Calculated properties

underdense amorphous InGaZnO₄ of density 5.53 g/cm³, Ga atom (bonded to 4 O; 3.53 Å from the defect) at an O vacancy (charge +2; the missing O was bonded to 3 In and 1 Zn; nearest metals In at 2.2 Å, In at 2.4 Å, In at 2.8 Å, In at 3.3 Å and Zn at 3.5 Å)
functional: LAK on r²SCAN geometries
remark: such values missed their lab check; a learned potential made the glass; includes a lasting rearrangement of the glass
⁷¹Ga C_Q: -14.1 MHz

the reaction cyclo[CH(O)CHCHCHCH]* → CHCHCHCH(CH)O* on Mo(111)
functional: optB88-vdW//rev-vdW-DF2
remark: the same calculation in rev-vdW-DF2 missed its lab check
activation energy from the adsorbed reactant: 0.98 eV

the gas-phase dissociative electron attachment e⁻ + MoCl5(OH) → MoCl5⁻ + OH
functional: PBE0-D3(BJ)//ωB97X-D3(BJ)
remark: not checked against measurements
0 K thermochemical threshold energy: -2.24 eV

W_In + H near the interface of amorphous HfO₂ on amorphous In₃GaZn₂O₈, depth in a-In₃GaZn₂O₈ = 3.0 Å, relative to interface 1
functional: r2SCAN
remark: one site in one model; the passivant doesn't stay bonded at the defect; not checked against measurements
Eb(H) at constant q = +3 (vs. free H atom, Eb > 0 means bound): 2.46 eV
hydrogen binding energy (positive when bound, relative to the free atom) for EF at the top of the valence band of amorphous In₃GaZn₂O₈: 3.94 eV
binding energy of H relative to a free H atom (positive if bound), Fermi level at midgap of amorphous In₃GaZn₂O₈: 3.35 eV
detachment energy of hydrogen as a free atom when the Fermi level lies at the conduction band edge of amorphous In₃GaZn₂O₈: 2.76 eV

amorphous Al₂O₃ surface with an OH density of 7.2 nm⁻², Mo(CO)6 adsorbed on a full inhibitor layer of benzotriazole (bound by benzotriazole + OH* → C6H4N3* + H2O; 3.6 per nm²), 1.11 nm² surface unit cell
functional: transition-state theory on r²SCAN+rVV10
remark: not checked against measurements; one patch of a glass that a learned potential made; the slab has a lower form; with estimated vibrations
activation energy for molecular desorption from the Arrhenius equation at 250 °C: 0.49 eV
log10 A (s⁻¹), molecular desorption, 250 °C: 16.4
log10 of the molecular desorption rate constant in s⁻¹ at 150 °C: 10.5
log10 of the molecular desorption rate constant in s⁻¹ at 250 °C: 11.7
log10 of the molecular desorption rate constant in s⁻¹ at 350 °C: 12.4

3C-SiC, Ba-on-C substitution
functional: r²SCAN with HSE06 band edges
(+/2+) CTL above the VBM: 1.71 eV
(+/2+) CTL below the CBM: 0.52 eV

the reaction (CH3)3CNH2* → CH3C(CH2)(CH3)NH2* + H* on Ru(0001) precovered with 1.9 (EtCp) per nm², 1.59 nm² cell
functional: harmonic transition-state theory on rev-vdW-DF2
remark: this method missed its lab check on clean surfaces' barriers; may be too fast, as any rise to the separated fragments isn't counted
log10 of the forward rate constant in s⁻¹ at 200 °C: 6.4
log10 of the forward rate constant in s⁻¹ at 300 °C: 7.4
log10 of the forward rate constant in s⁻¹ at 400 °C: 8.2

an isolated pair of neutral Fe and Se atoms, lowest electronic state found, relative to the separate atoms
functional: scalar-relativistic ωB97M-V
remark: not checked against measurements
interaction energy at a separation of 1.2 Å: 39.57 eV
interaction energy at a separation of 1.3 Å: 24.20 eV
interaction energy at a separation of 1.4 Å: 14.26 eV
interaction energy at a separation of 1.5 Å: 7.905 eV
interaction energy at a separation of 1.6 Å: 3.381 eV
interaction energy at a separation of 1.8 Å: -0.957 eV

α-cristobalite SiO2(101) with 4.9 single silanols per nm², N atom (in C7H20HfN3; bonded to 2 C and Hf; one of 2 alike) of the adsorbed product of the step O-Hf(NEtMe)3* + MeNH2 → O-Hf(NHMe)(NEtMe)2* + HNEtMe (earlier: Hf(NEtMe)4 binds at O-H and loses NEtMe as HNEtMe), coverage 0.61 per nm²
functional: r²SCAN ΔSCF on r²SCAN+rVV10 geometries
remark: not checked against measurements; the product may have lower forms
N 1s core-level shift relative to N bonded to 2 C and one Hf in gas-phase Hf(NEtMe)4: 0.04 eV
initial-state component of the N 1s XPS chemical shift relative to nitrogen bonded to 2 C and Hf in gaseous tetrakis(ethylmethylamido)hafnium: 0.50 eV
final-state component of ΔBE(N 1s) vs. N bound to 2 C and Hf in Hf(NEtMe)4(g): -0.46 eV

hydrolysis of the Si–N bond in the SiCN cluster model Si(CH₃)(NH₂)₂-NHSiH₃ by H2O in aqueous solution, associative route in pure H₂O, 3 explicit waters in addition to the reactants
functional: ωB97M-V/C-PCM//B3LYP-D4
remark: this method missed its lab check
Gibbs energy change ΔG for forming the prereaction complex from the separated reactants at 25 °C: 19.0 kJ/mol
free energy of the Si–O bond-forming transition state TS1 relative to the isolated reactants at 25 °C: 81.4 kJ/mol
Gibbs energy change from the separated reactants to the first intermediate (adduct) at 25 °C: 3.8 kJ/mol
TS2 free energy referenced to the free reactants (H-transfer step, T = 25 °C): 58.4 kJ/mol
relative Gibbs energy of the adduct INT2 (25 °C, separated reactants as zero): 37.6 kJ/mol
Gibbs free energy of the third intermediate (adduct) relative to the separated reactants at 25 °C: 33.8 kJ/mol

loss of one Br atom from adsorbed SiBr₄ to the surface, forming SiBr₃* and Br*, on Si-terminated TaSi₂(10-12)
functional: harmonic transition-state theory on r²SCAN+rVV10//rev-vdW-DF2
remark: the same calculation in rev-vdW-DF2 missed its lab check on barriers
log10 of the forward rate constant in s⁻¹ at 200 °C: 8.2
log10 of the forward rate constant in s⁻¹ at 300 °C: 9.0
log10 of the forward rate constant in s⁻¹ at 400 °C: 9.5
300 °C reverse rate constant per site at unit coverages, log10(k/s⁻¹): -3.3
log10 of the reactive uptake coefficient per gas-surface collision at T = 300 °C: -3.4

substrate-free ZrO₂ film with a thickness of 2 cation layers, cut parallel to the (001) plane of the polar Pca21 crystal, polar c axis, OH⁻ groups added to the positive face and H⁺ ions to the negative face, 1 of each per 27 Å² surface cell
functional: r²SCAN+rVV10
remark: not checked against measurements; it may have no barrier to the lower form; sensitive to the arrangement of H; only metastable
E_vac at the face with positive polarisation charge referenced to E_vac at the face with negative polarisation charge: 0.29 eV

Li–Pt pair (neutral atoms, isolated), pair energy minus the sum of the isolated-atom energies, lowest state found
functional: scalar-relativistic MP2
remark: not checked against measurements; lacks spin-orbit coupling, which matters here
interaction energy at a separation of 1.3 Å: 4.910 eV
interaction energy at a separation of 1.4 Å: 2.310 eV
interaction energy at a separation of 1.5 Å: 0.732 eV
interaction energy at a separation of 1.6 Å: -0.371 eV
interaction energy at a separation of 1.8 Å: -2.156 eV

β-Si₃N₄, N vacancy, 3-fold Si-coordinated N site, mean distance 1.73 Å, total magnetic moment 0 μB for q = +3 and 1 μB for q = +2
functional: DD-r²SCAN
remark: one charge is never the lowest (negative U); such values missed their lab check
vertical PL energy, conduction band electron captured by the defect at q = +3: 3.37 eV
vertical photoionisation energy for hole release from charge state +3: 3.58 eV

hcp Re in P63/mmc, r2SCAN structure
functional: PBEsol
remark: the lattice has imaginary phonons at 295 K in one or more functionals
average carrier speed at the Fermi level: 7.00 ×10⁵ m/s

CH₃C adsorbed on PtSi(011) with Si termination (axes b < a < c), 1.58 nm² surface supercell
functional: r²SCAN+rVV10//rev-vdW-DF2
remark: not checked against measurements
integral formation energy per adsorbate at 0.6 nm⁻², CH₄(g)/H₂(g) references: 2.54 eV

amorphous oxide with a metal composition of In:Ga:Zn = 1:3:6, H atom (of a hydroxyl; nearest O at 0.982 and 1.76 Å; its O has Zn at 1.92 Å (which has 4 O), Zn at 2.05 Å (3 O)) at interstitial H (charge -1; as a hydroxyl; nearest metals Zn at 2.5 Å, Zn at 2.5 Å, Zn at 2.6 Å, Zn at 2.8 Å and Zn at 3.0 Å)
functional: LAK on r²SCAN geometries
remark: such values missed their lab check, which had only other elements; a learned potential made the glass; it may ionize in a larger cell; metals trap two of the electrons, and in HSE06 such forms are almost never as stable as charge +1
²H NMR quadrupolar coupling parameter C_Q: 0.236 MHz
ηQ: 0.07

Ge in Fd-3m, interstitial Cu at the 30° Shockley partial, Burgers vector 1/6⟨112⟩, line along ⟨110⟩, glide plane (111), core structure: glide set, with its core atoms paired along the line, one defect per 16.1 Å of line
functional: r2SCAN
remark: this method missed its lab check in Si
Eb to the dislocation (Eb > 0 attractive), EF at midgap, q_core = -1, q_bulk = +1: 0.57 eV
binding energy to the dislocation in charge state +1 (positive = attractive): 0.42 eV

a free-standing (100) film of 5 cation layers cut from antipolar orthorhombic (Pbca) Hf0.5Zr0.5O2, indexed on a 10.0 × 5.2 × 5.1 Å cell, Hf and Zr in alternate planes, bare
functional: r²SCAN+rVV10
remark: not checked against measurements; the k-mesh can miss a band edge
electron affinity from the bulk band edge for the surface with the higher vacuum level: 3.63 eV
bulk-based EA of the surface with the lower E_vac: 3.34 eV

B–Se pair (neutral atoms, isolated), spin-polarized (unrestricted), lowest state found
functional: scalar-relativistic r²SCAN
mean-square total spin ⟨S²⟩ at a distance of 1.4 Å: 0.76
mean-square total spin ⟨S²⟩ at a distance of 1.5 Å: 0.77

an adatom of Mo on free-standing monolayer 2H-MoSe2
functional: dielectric-dependent range-separated hybrid r²SCAN
remark: the same atoms are lower as another defect; such values missed their lab check
(0/+) CTL above the VBM: 1.24 eV
(0/+) CTL below the CBM: 1.19 eV
(+1/0) charge transition level relative to the vacuum level: -4.74 eV
(-/0) CTL above the VBM: 2.17 eV
(-/0) CTL below the CBM: 0.27 eV
(0/-1) charge transition level relative to the vacuum level: -3.82 eV

polar orthorhombic (Pca21) HfO2 with Y on 6.25% of the cation sites and compensating vacancies on 1.56% of the O sites, stress-free, one quasi-random Hf30Y2O63 cell, single domain, axis 1 the long one and 3 along the polarization as counted from fluorite
functional: r2SCAN
remark: not checked against measurements
d33: -1.6 pm/V
d31: -3.2 pm/V
d32: -1.9 pm/V
d15: -3.2 pm/V
d24: 6.6 pm/V
effective piezoelectric coefficient d33,f of a clamped film along c: -3.09 pm/V

interstitial H near the interface of Si3N4 on the polar faces of Al0.25Ga0.75N, 5.4 Å into the amorphous Si3N4 from interface 2, the N face, (000-1), of Al0.25Ga0.75N against Si3N4, bonded to 1 N at charge +1, bonded to 1 Si at charge -1
functional: HSE06
remark: one site in one model
spin-only total magnetic moment of the supercell, charge state 0: 1 μ_B
d_min of the H atom (bond to Si, q = 0): 1.426 Å
intrinsic atomic orbital (IAO) partial charge of H in charge state 0: -0.17 e
largest local magnetic moment by Hirshfeld analysis, on N, charge state 0: 0.57 μ_B

gas-phase reaction ZnCl(OtBu) → Zn(OtBu) + Cl
functional: a collision-limit estimate on r²SCAN-D4//PBE0-D3(BJ)
remark: not checked against measurements
log10 k∞ (s⁻¹), upper bound, 200 °C: -31.0
log10 k∞ (s⁻¹), upper bound, 300 °C: -22.7
log10 k∞ (s⁻¹), upper bound, 400 °C: -16.8